| formula | space group | case | method | remark | result |
|---|---|---|---|---|---|
| gas-phase reaction Zn(guan)2 → Zn(guan) + guan | - | guan: N,N'-diisopropyl-2-dimethylamidoguanidinato | r²SCAN-D4//PBE0-D3(BJ) | not checked against measurements | bond dissociation enthalpy at 298 K 353.6 kJ/mol |
| the aqueous conversion of [Zn(C4H4O5)(H2O)5] (octahedral, singlet, ligand bound by 1 carboxyl O, protonated at alcohol O) to [Zn(C4H4O5)(H2O)4] (octahedral, singlet, ligand bound by 2 carboxyl O, protonated at alcohol O) | - | balanced by liquid water; ligand, in any protonation state: L-malate | PBE0-D3(BJ)/SMD//B3LYP-D4 with no outer waters | not checked against measurements | standard Gibbs energy change at 25 °C 10.2 kJ/mol |
| NiSi2 | Fm-3m | isolated 0.45 nm thick (100) slab, 3 atomic layers, both faces Si-terminated, 300 K, current along [011], by projection on atomic spheres | r²SCAN | - | share of the ballistic conductance (layer 1 from the top, Si) 30.9 %; share of the ballistic conductance (layer 2 from the top, Ni) 38.2 % |
| bare Si(100) in the p(2×2) buckled-dimer reconstruction | - | Cl atom (in Cl2MoO; bonded to Mo; Cl-Mo 2.23 Å) of reacted MoOCl4 (split into Cl2MoO (on Si) and 2 × Cl (on Si)), coverage 0.85 per nm² | r²SCAN+rVV10 | other products may be lower | height above the adsorbate-free surface's top heavy atom 3.2 Å |
| gas-phase reaction Fe(guan)3 → Fe(guan)2 + guan | - | guan: N,N'-diisopropyl-2-dimethylamidoguanidinato | a collision-limit estimate on ωB97M-V//PBE0-D3(BJ) | not checked against measurements; a ground state's spin is unsure | log10 of an upper bound on the high-pressure rate constant in s⁻¹ (200 °C) 4.5; log10 of an upper bound on the high-pressure rate constant in s⁻¹ (300 °C) 7.6; log10 of an upper bound on the high-pressure rate constant in s⁻¹ (400 °C) 9.8 |
| NiSi(010) surface step COH(ad) → CO(ad) + H(ad) (Ni/Si-terminated, cell edges b < a < c) | - | - | optB88-vdW//rev-vdW-DF2 | the same calculation in rev-vdW-DF2 missed its lab check | activation barrier from the adsorbed reactant 0.51 eV |
| amorphous multicomponent oxide with In, Ga and Zn cations in a mole ratio of 5:1:3 | - | Zn atom (bonded to 4 O; 3.95 Å from the defect) at interstitial H (charge -1; as H on metal; nearest metals In at 1.8 Å, Zn at 1.9 Å, In at 2.3 Å, Ga at 2.5 Å and Zn at 3.4 Å) | r²SCAN | such values missed their lab check; a learned potential made the glass; usually not the lowest form at this charge | quadrupole coupling C_Q of ⁶⁷Zn 16.7 MHz; field-gradient asymmetry η 0.80 |
| bare tungsten(110) | - | reaction MoOCl4 → MoOCl3* + Cl* at a full inhibitor layer of 3-hexyne (bound by hexyne → C6H9* + ½ H2; 3.4 per nm²), 1.48 nm² cell | rev-vdW-DF2//r²SCAN+rVV10 | not checked against measurements; a product has no bond to the surface, and might desorb | reaction energy (from the separated reactants to the adsorbed products) -1.21 eV |